Simulation summary

According to PBEsol on HSE06 geometries, Mg on Hf's site next to W on Hf's site in HfZrO4 (space group Pc) (polar orthorhombic phase, Hf and Zr in alternate (001) planes, charge -1, spin 1/2, about C1 symmetry, nucleus: W with 7 O at 1.92 to 2.27 Å, part of the defect and with the most spin) (remark: transition-metal guests' couplings missed their lab check; much of the isotropic part may be the PAW potential's error; the PAW potential made test molecules' isotropic parts too large; the orbital term is left out, and may be large; the isotropic part lacks core polarization) has an isotropic ¹⁸³W hyperfine coupling a of -112 MHz.